Simulation summary

crystal & case & functional & remark & lattice thermal conductivity κ$_{L}$ (300 K, 1e21 defects/cm³) [W/mK] \\
\hline
4H-silicon carbide & Pt dopant on a C site, 4H polytype, quasi-cubic (k) C site, neutral, averaged over directions & r²SCAN + T-matrix and Boltzmann transport & this method missed its lab check; rough, as it's largely extrapolated to long waves & 30.7 \\